* HoIrSi$_{2}$ [No. 63]: r²SCAN shear modulus G 44 GPa, Young's modulus 121 GPa